Simulation summary

formula, symmetry, case, method, result
Te3 V2, R-3c, "neutral vanadium self-interstitial, 30-atom supercell", r2SCAN+D3(BJ)-ATM, electronic DOS in a window of about ±0.4 eV centered on the Fermi energy 0.671 states/eV per atom; spin polarization P close to the Fermi level 4.72 %; net spin magnetization integrated over the cell 2.159 μ_B; highest spin moment of any atom 2.401 μ_B
Sb1 Sc1 Sr1, P4/nmm, "Hf_Sc, on 1 of 8 sublattice sites", GGA-PBEsol, electronic DOS in a window of about ±0.4 eV centered on the Fermi energy 1.130 states/eV per atom